[r2SCAN] orthorhombic AlGa4Sb3As2 [Imm2]: a = 4.220 Å, b = 21.12 Å, unit-cell edge length c = 5.931 Å, mass per unit volume = 5.158 g/cm³, ⟨dNN⟩ = 2.531 Å
[LDA] tetragonal intermetallic Pt8Ag [I4/mmm]: near-Fermi-level density of states (DOS, window half-width ≈ 0.2 eV) = 1.471 states/eV per atom
[evGW0@PBEsol] monoclinic sodium cyanide (NaCN) [Cc]: calculated band gap = 9.26 eV
[PBEsol] trigonal AlB3P2As2 [P3m1], +1% biaxial strain in the (0001) plane (remark: without LO-TO splitting): top zone-centre optical mode = 728 cm^-1
[PET-OMat-S (machine-learned potential)] orthorhombic chromium disilicide (CrSi2) [Fddd]: lowest optical phonon frequency at Γ (imaginary shown as negative) = 185.4 cm^-1
[HSE06] wurtzite boron monophosphide, -0.8% uniaxial strain along [11-20]: calculated band gap = 1.70 eV [experiment: unstrained BP (adamantine, F-43m): band gap 2.0 eV (300 K)]
[WC] ferroelectric orthorhombic hafnium dioxide: calculated band gap = 4.23 eV [experiment: HfO2 (monoclinic, P21/c): band gap 5.7 eV]
[HSE06] hexagonal intermetallic CaAu2Ga3 [P6/mmm] (remark: without LO-TO splitting): top zone-centre optical mode = 230 cm^-1